- orthorhombic CrFePt2Pd2Cu2 (C222): LDA (remark: not the ground state) DOS near EF (about ±0.4 eV) 0.865 states/eV per atom, spin polarization near EF 16.96 %, largest atomic spin magnetic moment 3.069 μB
- tetragonal TiWN2 (I4_1/amd): r2SCAN cell volume per atom 9.8 Å³/atom